Crystal & Case & Method & Remark & Enthalpy at 298 K with respect to the infinitely separated reactants [kJ mol⁻¹] \\
\hline
WCl5···Si(OH)2(OSiH3)2 reactant complex leading to W(OSi(OH)(OSiH3)2)Cl4 and HCl in the gas phase & doublet; second reactant: a molecular model of a geminal silanol; surface modeled: silica & r²SCAN-D4//ωB97X-D3(BJ) & not checked against measurements; strong spin-orbit coupling is left out & -82.0 \\